DFT results

DFT (r2SCAN) run on monoclinic Eu2CN2Cl2 (100) in C2/m, monoclinic, thickness t = 9.4 Å finished: EA = 1.31 eV
hybrid DFT (HSE06) run on tetragonal Li4UO5 (110) in I4/m, tetragonal, thickness t = 18.9 Å finished: computed E_g^dir = 4.109 eV
vdW-DF-cx run on tetragonal Ba4SnF10 in I4/m, tetragonal finished: average electron effective mass = 1.18 m_e
DFT-PBEsol run on Rb2MnCl4 in I4/mmm, O substituting for Cl (next to 1 Mn), 1 in 16 finished: energy of substitution = 0.86 eV
GAM run on hexagonal HfNi3Ge2 (10-10) in P6_3/mmc, hexagonal, thickness t = 7.0 Å finished: N(E) within ~0.2 eV of E_F = 0.646 states/eV per atom
BEEF-vdW run on cubic MgZr3N in Pm-3m, cubic, neutral magnesium-site vacancy (V_Mg), 35-site supercell finished: N(E) within ~0.4 eV of E_F = 0.646 states/eV per atom
DFT-PBEsol run on orthorhombic Ba4Cu4Co2O4Se3S in Amm2, orthorhombic finished: formation energy = -1.32 eV per atom
r2SCAN-L run on cubic Zr7Te in Fm-3m, cubic, substitutional chlorine impurity at the tellurium site (Cl_Te), substituted fraction x = 1/4 finished: N(E) within ~0.4 eV of E_F = 1.227 states/eV per atom
PBEsol+SOC run on tetragonal RuCoCu2 (110) in P4/mmm, tetragonal, thickness t = 3.5 Å finished: N(E) within ~0.2 eV of E_F = 1.289 states/eV per atom, maximum atom-resolved spin moment = 1.848 μB, largest single-atom μ_orb (magnitude) = 0.127 μB
DFT (r2SCAN) run on monoclinic Hf8CN7 in P2/m, monoclinic, neutral nitrogen interstitial (N_i), 32-atom cell, chemical potentials of the pure elements (remark: doubtful) finished: defect formation enthalpy ΔH_f = 2.40 eV
EV93 run on trigonal TiVMo2N4 in P3m1, trigonal finished: N(E) within ~0.2 eV of E_F = 0.529 states/eV per atom
DFT-PBEsol run on trigonal Sc3Ag3TeSe5 in P31m, trigonal finished: formation energy = -1.04 eV per atom
DFT-PBEsol run on hexagonal NbW4CrN6 in P-6m2, hexagonal, neutral chromium-on-tungsten antisite defect (Cr_W) (site 2 of 2), 48-site supercell (remark: not the ground state; doubtful) finished: mean outward NN displacement Δr around the defect = -0.012 Å, largest displacement magnitude among host-lattice atoms = 0.123 Å
DD-PBE0+SOC run on orthorhombic lanthanum indate finished: computed widest band gap in the vicinity of the Fermi level = 4.827 eV, computed HOMO-LUMO energy gap ΔE_HL = 4.827 eV
PET-MAD-S 1.6 (machine-learned potential) run on trigonal RuRh2 in P-3m1, trigonal, neutral ruthenium-site vacancy (V_Ru), ruthenium-rich, 27 atoms/cell finished: defect formation enthalpy ΔH_f = 2.05 eV
DFT-PBEsol run on orthorhombic ordered Ta0.25Nb0.75Au2 in Immm, orthorhombic finished: longitudinal wave velocity of the polycrystalline aggregate = 4.318 km/s, polycrystalline transverse sound velocity = 2.135 km/s, Debye temperature from elastic constants = 278.5 K
DFT (r2SCAN) run on rhombohedral niobium disulfide (NbS2) in R3m, rhombohedral, 2D sheet, layer number N = 1 finished: N(E) within ~0.2 eV of E_F = 0.622 states/eV per atom
DFT-PBEsol run on orthorhombic Ba3Au in Cmcm, orthorhombic finished: N(E) within ~0.4 eV of E_F = 1.246 states/eV per atom
DFT-PBEsol run on rhombohedral RuIr2Co2 in R-3m, rhombohedral finished: single-crystal elastic constant C13 = 137.5 GPa, single-crystal elastic constant C33 = 576.5 GPa, single-crystal elastic constant C44 = 159.6 GPa, maximum atom-resolved spin moment = 1.280 μB, VRH Poisson's ratio = 0.246, longitudinal wave velocity of the polycrystalline aggregate = 5.861 km/s
DFT-PBEsol run on hexagonal Nb4AlGeC2 in P-6m2, hexagonal, neutral niobium-site vacancy (V_Nb) (site 2 of 2), 32-site supercell finished: N(E) within ~0.4 eV of E_F = 0.463 states/eV per atom
BEEF-vdW run on tetragonal Ti2TaNbAl12 in P4/mmm, tetragonal, substitutional mercury impurity at the aluminum site (Hg_Al) (next to 8 Al and 4 Nb), with 4.17% mercury finished: N(E) within ~0.4 eV of E_F = 0.360 states/eV per atom
r2SCAN+D3(BJ)-ATM run on orthorhombic Rb2H2SeO2Cl4 in Cmc2_1, orthorhombic, substitutional sulfur impurity at the oxygen site (S_O) (3-fold site), substituted fraction x = 1/8 (remark: doubtful: it includes the strain energy of another functional's geometry) finished: energy of substitution = 1.95 eV
DFT (r2SCAN) run on Sc4PdIn3 in P4/mmm finished: lattice parameter along the a axis = 3.310 Å, cell parameter along the c axis = 15.54 Å, crystallographic density D_x = 6.154 g/cc, mean nearest-neighbour distance = 3.006 Å, minimum nearest-neighbour distance = 2.841 Å
DFT-PBEsol run on hexagonal Mn5Fe in P-6m2, hexagonal finished: computed band-gap energy = 0.00 eV
DFT-PBEsol run on CdHgZn2Te4 in Pm finished: lattice parameter along the a axis = 7.326 Å, b-axis length = 4.431 Å, cell parameter along the c axis = 7.661 Å, crystallographic density D_x = 6.371 g/cc, mean nearest-neighbour distance = 2.681 Å, conventional unit cell angle β = 90.00 deg
DFT (r2SCAN) run on tetragonal Ta3VW4 (110) in P4/mmm, tetragonal, thickness t = 4.5 Å (remark: doubtful) finished: N(E) within ~0.2 eV of E_F = 1.133 states/eV per atom
DFT (LDA) run on VW3 in Fm-3m, (110) surface, 4.4 Å film finished: work function φ = 4.60 eV
DFT-PBEsol run on hexagonal Sc5Si3 in P6_3/mcm, hexagonal, substitutional hafnium impurity at the scandium site (Hf_Sc) (8-fold site), substituted fraction x = 1/30 finished: energy of substitution = 0.17 eV
GAM run on CoNi2 in C2/c, (110) surface, 10.6 Å film finished: magnetic moment per atom = 1.08 μB per atom
DFT (LDA) run on YAsS in Pnma, (010) surface, 3.8 Å film finished: ionisation energy = 5.34 eV
r2SCAN+rVV10 run on Hf4O in Fdd2, (110) surface, 14.9 Å film finished: work function φ = 3.52 eV
DFT-PBEsol run on orthorhombic Sc3Fe4Ge2Si2 in Immm, orthorhombic (remark: not the ground state) finished: formation energy = -0.67 eV per atom